- tetragonal ZrOS (space group P4/nmm), (101) surface, 9.3 Å film: PBE0 E_vac − E_VBM 6.40 eV
- Al1 N1(110) slab (space group F-43m, cubic), 6.2 Å slab: HSE06@PBE E_vac − E_VBM 6.69 eV [observed: Al1 N1 (P63mc): ionisation energy = 9.5 eV (air-exposed epitaxial film, unchanged after sputter and anneal, synchrotron ARUPS)]
- ordered In0.5Ga0.5Se (space group P3m1, trigonal), two-dimensional crystal, 1-layer: PBEsol+D3 (remark: doubtful) E_vac − E_VBM 5.88 eV
- alpha-SnS (space group Pnma), sheet, 5 layers: HSE06@PBE E_vac − E_VBM 4.68 eV [observed: SnS (Pnma): ionisation energy = 4.71 eV (single crystal, 300 K, XPS)]